- NiSi (Pnma), N-N pair (N off-centre on a vacant Ni site), MnP type structure, 96-site supercell: PBEsol on rescaled r²SCAN geometries (remark: not checked against measurements; may include binding to the vacancy beside N; the two sharing one site, which wasn't tried, may be lower; the interaction reaches far, so further shells and periodic images may matter) maximum binding energy among the configurations examined (attraction positive) 1.554 eV
- Co (Fm-3m, no. 225), N-N pair (interstitial N), 108-site supercell: RPBE on rescaled r²SCAN geometries (remark: not checked against measurements) maximum binding energy among the configurations examined (attraction positive) -0.005 eV
- Mo (Im-3m, no. 229), Ta-H pair (Ta on Mo's site and interstitial H), 108-site supercell: r²SCAN (remark: not checked against measurements) maximum binding energy among the configurations examined (attraction positive) 0.050 eV
- Al (Fm-3m), Ti-F pair (Ti on Al's site and F off-centre on a vacant Al site), 108-site supercell, 4.34 Å apart, on lattice sites 4.88 Å apart, sharing 1 host neighbour, F beside 3 Al: PBEsol on rescaled r²SCAN geometries (remark: the same calculation in r2SCAN missed its lab check on indium's pairs in Cu and Ag; may include binding to the vacancy beside F; the interaction reaches far, so further shells and periodic images may matter; may not be converged with the k-mesh) E_bind (> 0 attractive, < 0 repulsive) 0.046 eV
- one Y atom on suspended single-layer 1T-PtS2 with a closest-spaced pair of V_S, one per face: HSE06+rVV10 on r²SCAN+rVV10 geometries (remark: the same calculation in r2SCAN+rVV10 missed its lab check; the empty opening is metastable; a lower state that displaces an atom of the sheet isn't counted) binding strength at the deepest site, measured from the isolated atom (positive if bound) 7.54 eV, most favourable site energy, adatom on the perfect sheet taken as zero -2.55 eV
- RuAl (Pm-3m, no. 221), Si-O pair (Si on Al's site and interstitial O), CsCl type structure, 108-site supercell, 1.74 Å apart, sharing no host neighbours, O beside 1 Al and 4 Ru: RPBE on rescaled r²SCAN geometries (remark: not checked against measurements) E_bind (> 0 attractive, < 0 repulsive) -0.317 eV
- pristine free-standing h-BN monolayer with one C atom on its surface: RPBE-D3(0) on r²SCAN+rVV10 geometries (remark: barely checked against measurements; a lower state that displaces an atom of the sheet isn't counted) BE at the most stable site (vs. gas-phase atom, positive if bound) 1.03 eV
- single Cd atom on freestanding monolayer 1H-WSe2 with one W and its six coordinating Se atoms removed: rev-vdW-DF2 on r²SCAN+rVV10 geometries (remark: the same calculation in r2SCAN+rVV10 missed its lab check; the empty opening is metastable) binding strength at the deepest site, measured from the isolated atom (positive if bound) 3.08 eV, most favourable site energy, adatom on the perfect sheet taken as zero -2.92 eV